DFT results

With r2SCAN+rVV10 with HSE06 band edges, we obtain for C2/m Sr2Ru3O10(100) on Cmc21 SrBi2Ta2O9(110) (remark: this method failed a lab check: a barrier's change between two metals on one substrate) a Φ<sub>Bn</sub> of 2.44 eV and a Φ<sub>Bp</sub> of 1.30 eV.
Calculations on 3C-SiC (110) contacted by ScSi with r2SCAN with HSE06 band edges (remark: this method failed its lab check) yield a Φ<sub>Bn</sub> of 0.45 eV and a Φ<sub>Bp</sub> of 1.77 eV.